{"compound": "BaCuAuP4", "space_group": "Fdd2", "method": "PBEsol+U", "remark": "doubtful: it includes the strain energy of another functional's geometry", "energy of mixing ΔE_mix (reference states: BaAu2P4 and BaCu2P4, both in space group Fddd) [meV per atom]": -2.780}